Crystal, Symmetry, System, Theory, Remark, Result
V_O near the m-HfO2(001)/a-SiO2 interface, -, "0.2 Å into the monoclinic HfO2 from interface 1, at a site bonded to 2 Hf + 1 Si, Fermi level at the VBM of monoclinic HfO2, against O2 molecules", DFT-r2SCAN, one site in one model; a lower electronic state wasn't relaxed; not checked against measurements, formation energy (charge -2) 15.05 eV
the reaction CH3OH* → CH3O* + H* on Si-terminated IrSi(011) (axes b < a < c), -, -, rev-vdW-DF2, this method missed its lab check, activation barrier from the adsorbed reactant 0.19 eV; energy of the transition state relative to the gas-phase reactant -0.78 eV
Au, -, "vacancy-mediated Ru diffusion on the Au sublattice, path: the lowest for long-range travel", DFT-PBEsol, a rival form or path lies close; this method missed its lab check, lowest principal value of the saddle's elastic dipole less the ground state's orientation average (positive if it expands the crystal) 2.3 eV; middle principal value of the saddle's elastic dipole less the ground state's orientation average (positive if it expands the crystal) 3.1 eV; highest principal value of the saddle's elastic dipole less the ground state's orientation average (positive if it expands the crystal) 9.5 eV
the gas-phase dissociation GeMe(OH)2⁻ → GeMe(OH) + OH⁻, -, -, ωB97M-V//ωB97X-D3(BJ), not checked against measurements, dissociation energy at 0 K 2.85 eV
amorphous indium-zinc oxide (1:1 In:Zn), -, "Zn atom (neighbours O at 1.97, 2.02 and 2.03 Å; nearest metal Zn at 2.79 Å; 1.73 Å from the defect) with the most spin in its sphere at an O vacancy (charge +1; the missing O was bonded to 1 In and 2 Zn; nearest metals Zn at 1.7 Å, Zn at 2.0 Å, In at 2.4 Å, In at 3.4 Å and Zn at 3.6 Å)", LAK on r2SCAN geometries, not checked against measurements; a learned potential made the glass; the structure isn't a minimum in HSE06; it may ionize in a larger cell; the isotropic part lacks core polarization; this form is never the stable one in HSE06, isotropic ⁶⁷Zn hyperfine coupling 382 MHz; principal ⁶⁷Zn hyperfine value (smallest in size) 371 MHz; principal ⁶⁷Zn hyperfine value (middle in size) 371 MHz; principal ⁶⁷Zn hyperfine value (largest in size) 403 MHz
"p(2×1)-O/Mo(110) (0.5 ML, threefold hollow)", -, "Si atom (bonded to 3 H and N) of intact adsorbed SiH3(NiPr2), areal coverage of 0.89 per square nanometer", RPBE ΔSCF on r2SCAN+rVV10 geometries, "its lab check passed, but had no case like this; at best metastable, as a reacted form is lower", "core-level Si 2p3/2 binding energy (from the Fermi level, calibrated to one measured line) 100.68 eV"
Zr5CuBi3, "P6_3/mcm, no. 193", r2SCAN-optimized geometry, DFT-r2SCAN, -, ballistic conductance per area (across the (0001) plane) 0.445 ×10¹⁵ S/m²; ballistic conductance per area (across the (10-10) plane) 0.205 ×10¹⁵ S/m²; ballistic conductance per area (across the (11-20) plane) 0.210 ×10¹⁵ S/m²; ballistic conductance per area (across the (10-11) plane) 0.385 ×10¹⁵ S/m²
Al3Sc, "Pm-3m, no. 221", "free-standing (111) nanofilm (thickness 0.71 nm), 3 atomic planes, ordered array of 3.5 H adatoms per nm² on the upper surface, at 300 K, current flow in the [10-1] direction", RPBE on rescaled r2SCAN geometries, not checked against measurements, ballistic conductance per width 3.30 G₀/nm; ballistic conductance per cross-sectional area 0.357 ×10¹⁵ S/m²; ratio to the bulk's ballistic conductance per area 0.636; ratio to the bulk's conductivity (at the same constant relaxation time) 0.338; ratio to the clean film's ballistic conductance (along the same crystal direction) 1.02
InP, -, "S_P defect, q = +1, n_def = 1 × 10²⁰ cm⁻³, no scattering by free carriers", PBEsol (partly with r2SCAN force constants) + T-matrix and Boltzmann transport, the same calculation in r2SCAN missed its lab check on dopants that give free carriers, mean phonon-defect scattering rate from the mass change alone (0.5 THz) 5.3e-06 ns⁻¹; mean phonon-defect scattering rate from the mass change alone (1 THz) 0.00012 ns⁻¹; mean phonon-defect scattering rate from the mass change alone (1.5 THz) 0.0013 ns⁻¹; mean phonon-defect scattering rate from the mass change alone (2 THz) 0.0042 ns⁻¹; mean phonon-defect scattering rate from the mass change alone (3 THz) 0.00051 ns⁻¹
uncovered (111) face of aluminum, -, "Cl atom (in ClMoO2; bonded to Mo) of the adsorbed product of the step MoO2Cl2 → MoO2Cl* + Cl*, areal coverage of 0.91 per square nanometer", r2SCAN ΔSCF on r2SCAN+rVV10 geometries, not checked against measurements; not fully relaxed in its magnetic state; the product may have lower forms, "core-level Cl 2p3/2 binding-energy shift (relative to Cl bonded to Mo in gaseous MoO2Cl2, after adding the adsorbate-free surface's work function) -4.42 eV; initial-state part of the Cl 2p3/2 shift (relative to Cl bonded to Mo in gaseous MoO2Cl2, after adding the adsorbate-free surface's work function) -1.97 eV; final-state (screening) part of the Cl 2p3/2 shift (relative to Cl bonded to Mo in gaseous MoO2Cl2, after adding the adsorbate-free surface's work function) -2.45 eV"
tetragonal (P42/nmc) HfO2 with Al on 18.8% of the cation sites and compensating vacancies on 4.69% of the O sites, -, "stress-free, one quasi-random Hf26Al6O61 cell", DFT-r2SCAN, "the same calculation in r2SCAN+rVV10 missed its lab check; the polar phase is strongly distorted; the tetragonal cell is distorted, and is tetragonal only on average", energy relative to the polar Pca21 phase -75.1 meV per formula unit
the reaction COOH* → CO2* + H* on Ru(0001), -, -, r2SCAN+rVV10//rev-vdW-DF2, not checked against measurements, reaction energy (each species adsorbed separately) -0.25 eV
"bare Si(100), with buckled dimers (p(2×2))", -, "one impact of a neutral 25 eV Ar atom, incident along the normal, on a line that passes 1.31 Å from Si 0.7 Å below the top and 0.90 Å from Si 1.4 Å below the top, slab at 0 K", RPBE on r2SCAN geometries, "not checked against measurements; one trajectory, not a mean", "lasting energy change (of the relaxed slab and whatever left it, at rest, over the untouched slab and the free projectile) 1.43 eV"
amorphous indium gallium zinc oxide with an atomic ratio of In:Ga:Zn = 1:3:6, -, "O atom (bonded to 1 In, 2 Ga and 1 Zn; 3.65 Å from the defect) at an O vacancy (charge +2; the missing O was bonded to 1 Ga and 3 Zn; nearest metals Zn at 2.1 Å, Zn at 2.4 Å, Ga at 2.5 Å, Ga at 2.9 Å and Zn at 3.2 Å)", HSE06 on r2SCAN geometries, such values missed their lab check; a learned potential made the glass; the structure isn't a minimum in HSE06; includes a lasting rearrangement of the glass, quadrupole coupling C_Q of ¹⁷O -3.70 MHz
amorphous SiO2 surface with an OH density of 4.1 nm⁻², -, "reaction [C4H7O2]* + Ru(EtCp)2 → EtCp* + [C4H7O2]Ru(EtCp) (Ru(EtCp)2 = bis(ethylcyclopentadienyl)ruthenium) at a full inhibitor layer of butanoic acid (bound by nPrCOOH + OH* → C4H7O2* + H2O; 3.4 per nm²), less one molecule per cell,, 10 Pa gas pressure, 1.45 nm² cell", transition-state theory on ωB97M-V//r2SCAN+rVV10, "not checked against measurements; from a constrained structure, not a true saddle; one patch of a glass that a learned potential made; the slab has a lower form; with estimated vibrations", log10 of the rate constant of the reaction from the adsorbed state in s⁻¹ (250 °C) -28.2
zinc-blende BP, F-43m, "Ta on B's site, with the pure elements as reservoirs", DFT-HSE06, a hybrid suits this metal reservoir poorly; not checked against measurements, formation energy with Fermi level in mid gap 5.82 eV; most stable charge with Fermi level in mid gap 0.00 e; formation energy with Fermi level at valence band top (charge +2) 4.55 eV; formation energy with Fermi level at valence band top (charge +1) 5.13 eV; formation energy with Fermi level at valence band top (charge 0) 5.82 eV
MnP-type PdSi, "Pnma, no. 62", -, RPBE + Boltzmann transport, the same calculation in r2SCAN missed its lab check, "electron mean free path at 295 K, as ρλ over the phonon-limited resistivity (along a) 8.16 nm; electron mean free path at 295 K, as ρλ over the phonon-limited resistivity (along b) 7.76 nm; electron mean free path at 295 K, as ρλ over the phonon-limited resistivity (along c) 9.03 nm; current-weighted electron mean free path at 295 K (along a) 8.54 nm; current-weighted electron mean free path at 295 K (along b) 8.24 nm; current-weighted electron mean free path at 295 K (along c) 9.39 nm"
cluster of 4 Mo atoms on Cu(100), -, without surface reaction, r2SCAN+rVV10, this method missed its lab check, energy of the heaped or upright form less the flat-lying form 1.78 eV
MoSi2, -, "(2 2 -1) surface, C11b structure, unreconstructed, vicinal to (110), lowest-energy edge termination in PBEsol at midway chemical potentials, whose least coordinated atom is Si with 5 neighbours, with 1 more Si atom per period than the crystal and its terraces would have", DFT-PBEsol, not checked against measurements, surface energy (chemical potentials midway between the pure elements' limits) 2.46 J/m2
"SiH3SiH2SiH2 adsorbed on the Cp-precovered, Ni/Si-terminated NiSi(111) surface (1.9 Cp/nm²)", -, slab cell with a surface area of 1.54 nm², rev-vdW-DF2, -, shortest bond from adsorbate Si to surface Si 2.36 Å; Si-H bond length within the adsorbate 1.50 Å; longest Si-Si bond length within the adsorbate 2.36 Å
am-InGaZnO4, -, "O atom (bonded to 1 In, 1 Ga and 1 Zn; 3.98 Å from the defect) at an O vacancy holding one H (charge -1; as H on metal; the missing O was bonded to 2 In, 1 Ga and 1 Zn; nearest metals Zn at 1.6 Å, Ga at 2.2 Å, In at 2.4 Å, Ga at 3.1 Å and In at 3.3 Å)", DFT-r2SCAN, "such values missed their lab check; a learned potential made the glass; metals trap two of the electrons, and in HSE06 such forms are almost never as stable as charge +1", quadrupole coupling C_Q of ¹⁷O 4.24 MHz; field-gradient asymmetry η 0.84
the reaction SiO* → O* + Si* on Ru/Si-terminated CsCl-type RuSi(110), -, -, r2SCAN+rVV10//rev-vdW-DF2, the same calculation in rev-vdW-DF2 missed its lab check; a pose that displaces a surface atom is lower, activation barrier from the adsorbed reactant 0.90 eV
amorphous In-Ga-Zn oxide (In:Ga:Zn = 3:1:2), -, "In atom (bonded to 5 O; 3.78 Å from the defect) at an O vacancy (charge 0; the missing O was bonded to 1 In and 3 Zn; nearest metals In at 1.7 Å, Zn at 2.0 Å, Zn at 2.3 Å, Zn at 2.5 Å and Zn at 3.4 Å)", DFT-r2SCAN, "such values missed their lab check, which had only other elements; a learned potential made the glass; it may ionize in a larger cell", quadrupole coupling C_Q of ¹¹⁵In 165 MHz; field-gradient asymmetry η 0.53
gas-phase dissociative attachment (e + SnH(OH)2 → OH⁻ + SnH(OH)), -, -, PBE0-D3(BJ)//ωB97X-D3(BJ), not checked against measurements, thermochemical threshold energy at 0 K 0.78 eV